Computed values

aminated m-HfO2(001) with 3.8 bridging NH2 and 3.8 bridging OH per nm², etch step *Hf + *NH2 + HF(g) + H2O(g) → *Hf-F + H2O(g) + NH3(g) (HF turning NH2 into NH3, with H2O as the proton's relay), 1.06 nm² cell; r2SCAN+rVV10 (remark: the surface is metastable, as it has a lower form); Bader charge of the reacting N atom in the activated complex: -1.37 e; Bader charge of the reacting F atom in the activated complex: -0.78 e; Bader charge of the reacting O atom in the activated complex: -1.19 e
4-atom Al cluster on the Cu(100) surface, unreacted with the surface; PBEsol (remark: the same calculation in r2SCAN+rVV10 missed its lab check; a larger cell may hold a lower, longer shape); energy of the heaped or upright form less the flat-lying form: 1.82 eV
elemental rhodium (Fm-3m, #225), freestanding nanowire (growth direction [111], diameter 0.56 nm), 12 atoms per repeat, 300 K, current along the wire; PBEsol on rescaled r2SCAN geometries (remark: not checked against measurements; a lower magnetic state may have been missed); conductance in the ballistic limit: 3.32 G₀; ballistic Landauer conductance per cross-sectional area G/A: 1.04 ×10¹⁵ S/m²; ratio of ballistic conductance per cross-sectional area to that of the bulk: 0.468; σ/σ_bulk (same constant τ): 0.152; majority-spin fraction of the ballistic conductance: 48 %
gaseous Al(iPr)3⁻, doublet, anion of: triisopropylaluminium; ωB97X-D3(BJ); zero-point energy correction: 7.569 eV
the reaction SiCl4* → SiCl3* + Cl* on Co/Si-terminated CoSi2(110); optB88-vdW//rev-vdW-DF2 (remark: the same calculation in rev-vdW-DF2 missed its lab check; the saddle is mainly another motion than the bond's breaking); barrier height from the adsorbed reactant to the transition state: 0.51 eV; transition-state energy relative to the gas-phase reactant: -0.03 eV
thermal ALD of CoSi on Co/Si-terminated CoSi(100) from Co(iPr-dad)2, then SiH2I2, doses: 10 Pa for 2 s then 100 Pa for 10 s, with 5 s purges, iPr-dad: 1,4-diisopropyl-1,4-diazabutadiene; a mean-field microkinetic model on optB88-vdW//rev-vdW-DF2 (worse than guessing on published processes) (remark: this model missed its lab check; growth from the precursor alone may be false; the model has no sink for the precursor's carbon, so any that stays limits growth; some by-products' volatility is assumed; no growth of CoSi, with solid C favoured; that may be false, as this functional puts deposition too far uphill); net growth per cycle (GPC) of Co at 300 °C: 0.035 atoms/nm²; net growth per cycle (GPC) of Si at 300 °C: 0.070 atoms/nm²
tetragonal germanium(IV) oxide, N(i) defect; G0W0@r2SCAN + r2SCAN relaxation energies (remark: a lower state may be missing; the host's gap may be too narrow; not converged with the cell's size; not checked against measurements); (+/0) charge transition level above the VBM: 1.71 eV; acceptor ionization energy (0/−): 3.36 eV
reaction between CH3COOH and Si(OH)3(NHSiH3) in aqueous solution giving Si(OH)3(OC(O)(CH3)) and SiH3(NH2), undissociated molecules at 1 mol/L in pure water, no explicit solvent; ωB97M-V/C-PCM//B3LYP-D4 (remark: checked against only a few measurements); Δ_rG(25 °C): -18.3 kJ mol⁻¹